Formula  Symmetry  Theory  Bulk modulus B0 [GPa]
RhIn₂  I4/mcm, no. 140  HSE  28
Ga₄SiC₄  P6₃mc, no. 186  SevenNet-l3i5 (machine-learned potential)  151
CuAg3Al3  R3m  EAM (force field)  106
TaNbW₂Si₄C₈  Cm, no. 8  PET-OMAD-S (machine-learned potential)  216